First-principles data

1. Pca2_1 ZrO2 (100) slab in vacuum (6 cation layers), polar axis along c, 1×2 supercell, clean surfaces, 1 Be substituting for Zr in the second cation layer, 1 O vacancy, both per 51 Å² supercell: PBEsol on r2SCAN+rVV10 geometries (remark: not checked against measurements) Be solution energy with wurtzite BeO as the Be source and monoclinic ZrO2 as the sink 1.253 eV per Be, change in E_vac(dopant side) − E_vac(far side) due to doping 0.21 eV